GGA-PBE gives B_Si (site 2 of 2) in ordered Ge1.5Si1.5N4 (C2) (substituted fraction x = 1/6) a net spin magnetisation per cell of 0.991 Bohr magnetons and a largest single-site spin moment (m_max) of 0.164 Bohr magnetons.